First-principles data

Task: estimate the r2SCAN meta-GGA result for InPtV6 (Pm-3).
Answer: bulk modulus K 152 GPa

Task: estimate the r2SCAN meta-GGA result for Ni2WZn (P4/mmm).
Answer: bulk modulus K 215 GPa

Q: What does r2SCAN meta-GGA give for AlCo3Mn2 (Cmmm)?
A: The bulk modulus K is 197 GPa.

Task: estimate the r2SCAN meta-GGA result for GaNiPr (Pnma).
Answer: bulk modulus K 82 GPa

Task: estimate the r2SCAN+rVV10 result for C6H14O6 (P2_1).
Answer: bulk modulus K 24 GPa

Task: estimate the r2SCAN meta-GGA result for CaGa2Bi (P4/mmm).
Answer: bulk modulus K 43 GPa

Q: What does r2SCAN meta-GGA give for AlIn5Mg6 (Immm)?
A: The bulk modulus K is 49 GPa.

Task: estimate the r2SCAN meta-GGA result for AlCrMgS4 (Imma).
Answer: bulk modulus K 91 GPa